DFT results

* Zn3BiI3 in Pm: r2SCAN meta-GGA mean distance from Zn to its 2 nearest neighbours 2.626 Å